Within HSE06 hybrid DFT, a ScYLa$_{2}$O$_{6}$(0 1 0) slab (space group Cm, no. 8) (slab thickness = 7.5 Å) is found to have a theoretical smallest direct gap of 4.070 eV.
a GeSiO$_{4}$(1 1 0) slab (space group C222$_{1}$, no. 20) (slab thickness = 5.1 Å) was studied in HSE06@PBE, where its theoretical smallest direct gap equals 6.173 eV.